RuOBr$_2$ (Immm, orthorhombic) was studied in r²SCAN+rVV10 shifted to the HSE06 gap, where its refractive index at 589 nm equals 4.42. Within HSE, an interstitial B atom (B$_{\mathrm{i}}$) in beta-silicon carbide (remark: further charges may be stable) is found to have a zero phonon line (hole capture at charge +2) of 1.40 eV, a relaxation energy (hole capture at charge +2) of 0.78 eV and an emission peak if radiative (hole capture at charge +2) of 0.62 eV. Within r²SCAN+rVV10, Ag$_2$CdSiTe$_2$Se$_2$ (C2, monoclinic) is found to have a rms displacement along one axis at 0 K (Ag) of 0.058 Å, a rms displacement along one axis at 0 K (Cd) of 0.050 Å, a rms displacement along one axis at 0 K (Si) of 0.051 Å, a rms displacement along one axis at 0 K (Te) of 0.044 Å and a rms displacement along one axis at 0 K (Se) of 0.047 Å. Within r²SCAN, the 197Au Mössbauer spectrum of Ba4Pd2Au (I-42d) is found to have a quadrupole splitting (Au) of -1.34 mm/s, a field gradient Vzz (Au) of -12.7 ×10²¹ V/m² and a field gradient's asymmetry (Au) of 0.00. CoPt$_2$ (Cm, monoclinic) was studied in r²SCAN+SOC, where its magnetic anisotropy constant equals 2.49 MJ/m³, its magnetic anisotropy energy equals 0.66 meV per magnetic atom, its magnetic anisotropy field equals 8.1 T, its magnetic hardness parameter equals 2.28 and its bound on the energy product equals 120 kJ/m³. NiRhPdPt (I$\bar{4}$m2, tetragonal) was studied in r²SCAN+SOC, where its orbital moments (spins along c, Ni) equals 0.066 μB, its orbital moments (spins along c, Rh) equals 0.066 μB, its orbital moments (spins along c, Pd) equals 0.010 μB, its orbital moments (spins along c, Pt) equals 0.127 μB, its orbital moments (spins along a, Ni) equals 0.057 μB and its orbital moments (spins along a, Rh) equals 0.068 μB. Cs3VO(CO3)(O2)2 (Cm) (at 300 K) was studied in r²SCAN, where its lattice thermal conductivity within one 100 nm grain (a) equals 0.42 W/(m K) and its lattice thermal conductivity within one 100 nm grain (c) equals 0.56 W/(m K). Zn on BAs(001) was studied in r²SCAN, where its interface energy equals 0.49 J/m². Hf$_2$FeCo (P4/mmm, tetragonal) was studied in r²SCAN+SOC, where its orbital moments (spins along c, Hf) equals -0.029 μB, its orbital moments (spins along c, Fe) equals 0.020 μB and its orbital moments (spins along [110], Hf) equals -0.027 μB. Within r²SCAN with HSE06 band edges, Si substituting for Al (Si$_{\mathrm{Al}}$) in Al$_2$MoO$_6$ (P4$_2$/mnm, tetragonal) (under the most favorable growth conditions for the defect) (remark: further charges may be stable) is found to have a formation energy with Fermi level in mid gap of -0.39 eV. Ni2Pt2Cu3 (C2/m) was studied in r²SCAN+SOC, where its magnetic anisotropy constant equals 1.89 MJ/m³ and its magnetic anisotropy energy equals 0.51 meV per magnetic atom. tetragonal lead tellurite was studied in r²SCAN, where its rms displacement at 298 K (Pb, c) equals 0.112 Å, its rms displacement at 298 K (Pb, perpendicular to c) equals 0.111 Å, its rms displacement at 298 K (Te, c) equals 0.094 Å, its rms displacement at 298 K (Te, perpendicular to c) equals 0.092 Å, its rms displacement at 298 K (O, c) equals 0.125 Å and its rms displacement at 298 K (O, perpendicular to c) equals 0.128 Å. Within r²SCAN, CaMgPt2Si2 (P-3m1) is found to have a daylight through a 10 nm film of 40 %. Within r²SCAN with HSE06 band edges, Al substituting for Zn (Al$_{\mathrm{Zn}}$) in chalcopyrite zinc silicon arsenide (under the most favorable growth conditions for the defect) (remark: further charges may be stable) is found to have a formation energy with Fermi level at valence band top (charge -1) of 3.28 eV. Within r²SCAN, Mg$_2$Cu on In$_2$AsP (001) is found to have an interface energy of -0.04 J/m². Within r²SCAN+SOC, Cr$_2$Pd$_9$Cu (P4/mmm, tetragonal) is found to have an orbital moments (spins along c, Cr) of 0.023 μB and an orbital moments (spins along a, Cr) of 0.029 μB. Within r²SCAN, Y$_2$AgAu$_6$ (C2/m, monoclinic) is found to have a field gradient's asymmetry (Ag) of 0.11. Within r²SCAN with HSE06's shift, amorphous Sb57S43 (remark: a learned potential made the glass; this method failed a lab check: Tauc gap, between like materials) is found to have a theoretical Tauc gap of 0.858 eV. Within r²SCAN, Fe$_2$CrO$_5$ (C2/c, monoclinic) is found to have a Curie Weiss temperature of -762 K. Within r²SCAN+SOC, Ag$_3$Mg$_2$RuO$_6$ (C2/m, monoclinic) is found to have an orbital moments (spins along [304], Ru) of -0.007 μB and an orbital moments (spins along [1 0 −0.24], Ru) of -0.010 μB. Within r²SCAN, Pt on AlGaN$_2$ (10$\bar{1}$0) is found to have an interface energy of 1.23 J/m². S on F's site in SrBiS2F (P4/nmm) was studied in HSE (remark: By its imaginary polar vibration the perfect crystal would distort at 0 K, and these numbers are for the undistorted form), where its transition level above valence band (+2/+1) equals 1.10 eV, its transition level below conduction band (+2/+1) equals 0.12 eV, its transition level above valence band (+1/0) equals 1.22 eV and its transition level below conduction band (+1/0) equals 0.00 eV. Y$_8$CuGa$_2$ (C2/m, monoclinic) was studied in r²SCAN, where its energy above hull equals 74 meV/atom, its cohesive energy equals 4.13 eV/atom, its states at Fermi level equals 0.63 per eV per atom and its unenhanced Sommerfeld coefficient equals 16.3 mJ/(mol K²). Within r²SCAN, Heusler Ru$_2$MnGe is found to have a lowest plasmon of 19.71 eV. Within r²SCAN, TiVPt$_2$ (P4/mmm, tetragonal) is found to have a field gradient Vzz (Pt) of -7.17 ×10²¹ V/m² and a field gradient's asymmetry (Pt) of 0.36. Within r²SCAN+rVV10, Sr$_5$As$_3$ (P6$_3$/mcm, hexagonal) is found to have a theoretical least direct gap of 0.80 eV. Within HSE06+SOC, p-type conduction in Ca$_2$Sc$_2$Si$_2$O (I4/mmm, tetragonal) is found to have a Seebeck coefficient at 600 K (doping 1e+18 per cm³) of 5 μV/K, a Seebeck coefficient at 600 K (doping 1e+19 per cm³) of 8 μV/K, a Seebeck coefficient at 600 K (doping 1e+20 per cm³) of 38 μV/K and a Seebeck coefficient at 600 K (doping 1e+21 per cm³) of 34 μV/K. Cs$_3$K$_2$IrO$_6$ (C2/m, monoclinic) was studied in r²SCAN, where its field gradient Vzz (Ir) equals -10.8 ×10²¹ V/m² and its field gradient's asymmetry (Ir) equals 0.46. Within r²SCAN, the 193Ir Mössbauer spectrum of Fe6NiIr (P4/mmm) is found to have a quadrupole splitting (Ir) of -0.40 mm/s, a field gradient Vzz (Ir) of -2.58 ×10²¹ V/m² and a field gradient's asymmetry (Ir) of 0.00. C substituting for N (C$_{\mathrm{N}}$) in non-crystalline Si–N–O (36.4 at.% Si, 18.2 at.% N and 45.5 at.% O) was studied in HSE (remark: this method missed its lab check in oxides; a learned potential made the glass; HSE06 spreads holes too much in silica), where its standard deviation over sites of the vertical level above valence band (charge +1 to 0) equals 0.57 eV, its standard deviation over sites of the vertical level above valence band (charge 0 to -1) equals 0.45 eV and its standard deviation over sites of the vertical level above valence band (charge -1 to 0) equals 0.48 eV. Within r²SCAN+SOC, TiCrAg (P4/nmm, tetragonal) is found to have an orbital moments (spins along c, Cr) of -0.012 μB and an orbital moments (spins along a, Cr) of -0.012 μB. Within r²SCAN with HSE06 band edges, W substituting for Nb (W$_{\mathrm{Nb}}$) in CuNb$_{13}$O$_{33}$ (C2/m, monoclinic) (4i site at (0.07, 0, 0.73), under the growth conditions most favorable for the defect) (remark: further charges may be stable; By its imaginary polar vibration the perfect crystal would distort at 0 K, and these numbers are for the undistorted form) is found to have a formation energy with Fermi level at valence band top (charge +1) of -1.12 eV and a formation energy with Fermi level at valence band top (charge 0) of 0.85 eV.